Crystal  Symmetry  Case  Functional  Average nearest-neighbor distance ⟨dNN⟩ [Å]  Minimum first-shell distance around Mo [Å]  Distance from molybdenum to the furthest atom in its first coordination sphere [Å]
Mo7CrN8  #25  +2.4% biaxial strain in the (001) plane, other dimensions held  PBEsol  2.141  2.128  2.257